Simulation summary

Q: What does LAK on r²SCAN geometries give for InGaZnO4:V (R3m, 11.1% substitution on the Zn site, [V] = 1.4×10²¹ cm⁻³) (periodically doped crystal, Ga and Zn segregated by layer, neutral dopants, cell held at the pristine r2SCAN size and shape, no spin-orbit interaction) (remark: the same calculation in HSE06 missed its lab check)?
A: The Fermi level above the valence band edge is 3.451 eV, the rise of the absorption edge is 1.479 eV, the optical effective mass of the electrons is 0.476 m_e and the unscreened plasma energy is 1.99 eV.

Q: What does LAK on r²SCAN geometries give for Zn2SnO4 (P4122) with Ce on 12.5% of the Zn sites (3.1×10²¹ cm⁻³) (periodic array of neutral dopants, site beside 4 O, at the undoped r2SCAN lattice, no spin-orbit coupling) (remark: the same calculation in HSE06 missed its lab check)?
A: The Fermi level above the valence band edge is 4.225 eV and the rise of the absorption edge is 1.960 eV.

Q: What does r2SCAN give for AlP (F-43m) with S on 1.56% of the P sites (3.8×10²⁰ cm⁻³) (periodic array of neutral dopants, at the undoped r2SCAN lattice, no spin-orbit coupling) (remark: the same calculation in HSE06 missed its lab check)?
A: The Fermi level above the valence band edge is 2.155 eV, the optical effective mass of the electrons is 0.387 m_e and the unscreened plasma energy is 1.16 eV.

Task: estimate the r2SCAN result for tellurium-doped GaP (F-43m) with a dopant concentration of 3.9×10²⁰ atoms/cm³ (1.56% of the phosphorus replaced) (periodic dopants in charge state q = 0, undoped lattice parameters from r2SCAN, w/o SOC) (remark: the same calculation in HSE06 missed its lab check; the sampled k-points may miss some valleys).
Answer: Fermi level above the valence band edge 1.967 eV, optical effective mass of the electrons 0.395 m_e and unscreened plasma energy 1.16 eV

Q: What does LAK on r²SCAN geometries give for Zn2SnO4 (P4122) doped to 1.5×10²¹ cm⁻³ with Mo on the Zn sublattice (6.25% of sites) (r2SCAN cell dimensions of the dopant-free crystal, periodic neutral dopants on 6-coordinate sites with O ligands, spin-orbit effects excluded) (remark: the same calculation in HSE06 missed its lab check)?
A: The Fermi level above the valence band edge is 3.673 eV, the rise of the absorption edge is 1.394 eV, the optical effective mass of the electrons is 0.486 m_e and the unscreened plasma energy is 2.09 eV.

Q: What does r2SCAN give for sulfur-doped AlP (F-43m) with a dopant concentration of 7.6×10²⁰ atoms/cm³ (3.12% of the phosphorus replaced) (periodic dopants in charge state q = 0, undoped lattice parameters from r2SCAN, w/o SOC) (remark: the same calculation in HSE06 missed its lab check)?
A: The Fermi level above the valence band edge is 2.289 eV, the optical effective mass of the electrons is 0.424 m_e and the unscreened plasma energy is 1.57 eV.

Q: What does r2SCAN give for Se-doped AlP (F-43m, 6.25% of P sites substituted, 1.5×10²¹ cm⁻³) (periodic dopants in charge state q = 0, undoped lattice parameters from r2SCAN, w/o SOC) (remark: the same calculation in HSE06 missed its lab check)?
A: The Fermi level above the valence band edge is 2.471 eV, the optical effective mass of the electrons is 0.448 m_e and the unscreened plasma energy is 2.16 eV.

Task: estimate the LAK on r²SCAN geometries result for Si3Ge (P-4m2) with Sb on 1.04% of the Si sites (3.8×10²⁰ cm⁻³) (ordered alloy, periodic array of neutral dopants, site beside 2 Si and 2 Ge, at the undoped r2SCAN lattice, site symmetry mm2, no spin-orbit coupling) (remark: the same calculation in HSE06 missed its lab check; another form is close in energy, and other methods may prefer it; the sampled k-points may miss some valleys).
Answer: Fermi level above the valence band edge 1.177 eV, optical effective mass of the electrons 0.442 m_e and unscreened plasma energy 1.08 eV

Q: What does TASK on r²SCAN geometries give for InN (space group P6_3mc) doped with 4.5×10²⁰ cm⁻³ of C replacing 1.39% of the In atoms (periodic charge-neutral dopants, lattice of the undoped crystal from r2SCAN, site point group m, no spin-orbit coupling) (remark: the same calculation in HSE06 missed its lab check)?
A: The Fermi level above the valence band edge is 1.712 eV, the rise of the absorption edge is 1.233 eV, the optical effective mass of the electrons is 0.317 m_e and the unscreened plasma energy is 1.39 eV.